Simulation summary

* CoRh₂Al₄ (P4/mmm, #123): r²SCAN N(E_F) 0.37 per eV per atom
* Ti₃MnIr₂ (P4/mmm, #123): r²SCAN N(E_F) 0.75 per eV per atom
* KPb₂Cl₆ (P4₂/mnm, #136): r2SCAN+rVV10 N(E_F) 0.28 per eV per atom
* HfGa₁₂ (Im3̄, #204): r²SCAN N(E_F) 0.50 per eV per atom
* Mn₂VSe₃ (P2₁/m, #11): r2SCAN+rVV10 N(E_F) 0.26 per eV per atom
* Pd3Cu7 (C2/m): r²SCAN N(E_F) 0.30 per eV per atom
* ScZr₂Ag (P4mm, #99): r²SCAN N(E_F) 0.75 per eV per atom
* ZnGaAl2 (P4/mmm): r²SCAN N(E_F) 0.33 per eV per atom